Computed values

Formula; Symmetry; System; Method; Remark; Computed VBM–CBM gap [eV]
PbMoF6 (lead molybdenum fluoride); No. 225; -; GGA-PBEsol; -; 0.00
intermetallic Co2Pt3Ni2; No. 107; -; PBEsol+DMFT; -; 0.00
intermetallic FeTlAl; No. 107; -; MGGAC; -; 0.00
ordered GaTe0.5S0.5; No. 187; P3m1 order with 0% unlike pairs; MS2; doubtful: a label or description may not fit the structure that was computed; 0.76
ordered GaP0.875Sb0.125; No. 121; +0.8% biaxial strain in the (001) plane; HSE06; -; 1.90
Mg3Se2S; No. 6; -; r²SCAN; -; 3.48
V2ZnO (vanadium zinc oxide); No. 63; -; N12; -; 0.00
KB2AsO6; No. 148; on the lattice of KB2SbO6; GGA-PBEsol; -; 2.94
MgBeZn2Se4; I-42m; -; HSE06; -; 3.15
HfSiC2; R3m; +0.75% uniaxial strain along [0001]; r²SCAN; -; 1.00
PbPtO3 (lead platinum oxide); No. 63; on the lattice of BaPtO3; LMBJ; -; 0.81
PuPd2Si2; I4/mmm; +2.4% biaxial strain in the (110) plane; GGA-PBEsol; -; 0.00